First-principles data

Formula & System & Theory & Remark & a_iso(⁷³Ge) [MHz] & Anisotropic ⁷³Ge hyperfine coupling constant b (A∥ = a + 2b) [MHz] \\
\hline
Ge & substitutional Cu atom, at the measured lattice, charge -1, spin 1, about C3v symmetry, nucleus: Ge with 4 Ge at 2.45 to 2.46 Å, 6.15 Å from the atom with the most spin, mean of 6 alike & PBEsol on HSE06 geometries & the ground state is unsure; probably depends on the cell's size; sensitive to the k-mesh; the isotropic part lacks core polarization & -2.45 & -0.87 \\
rutile GeO₂ & Mo dopant on a Ge site, charge +1, spin 1/2, about D2h symmetry, nucleus: Ge with 6 O at 1.85 to 1.92 Å, 2.94 Å from the atom with the most spin, mean of 2 alike & r²SCAN on HSE06 geometries & the isotropic part lacks core polarization & -54.9 & -0.89 \\
zinc-blende SiGe & interstitial vanadium atom, an ordered alloy, charge 0, spin 1/2, about C3v symmetry, nucleus: Ge with 4 Si at 2.38 to 2.40 Å, 4.91 Å from the atom with the most spin & DD-PBE0 on HSE06 geometries & the ground state is unsure; the isotropic part lacks core polarization & -23.6 & -1.76 \\
sapphire (Al₂O₃) & pair made of a Ge dopant on an Al site and a Si dopant on an Al site, charge -1, spin 1/2, about C3 symmetry, nucleus: Ge with 3 O at 2.04 Å, part of the defect and with the most spin & HSE06 & this charge is never the stable one; the isotropic part lacks core polarization & 40.5 & -44.4 \\